Simulation summary

Formula, Symmetry, Theory, Result
(001)-oriented tetragonal Ag₂MgSiSe₄ surface, I4̄2m, r2SCAN+rVV10, surface energy γ 0.4 J m-2
triclinic Pr₁₀Ge₆O₂₇, P1, r²SCAN, volume per atom 14 Å³ per atom